DFT results

Task: estimate the r2SCAN0 result for elpasolite K2NaAlF6.
Answer: net magnetic moment μ 0.00 μB/atom

Task: estimate the PBE result for Os2WSi (Pnma).
Answer: net magnetic moment μ 0.00 μB/atom